DFT results

## a-InGaZnO₄ cooled at a rate of 3 × 10¹² K/s, Zn atom (neighbours O at 1.93, 1.95 and 2.10 Å; H at 1.60 Å; nearest metal Ga at 2.78 Å; 1.6 Å from the defect) at interstitial H (charge -1; as H on metal; nearest metals Zn at 1.6 Å, Ga at 2.0 Å, Zn at 2.2 Å, Zn at 2.8 Å and Ga at 2.9 Å)
LAK on r2SCAN geometries results
remark: such values missed their lab check; a learned potential made the glass; usually not the lowest form at this charge
quadrupole coupling C_Q of ⁶⁷Zn: 35.0 MHz
field-gradient asymmetry η: 0.37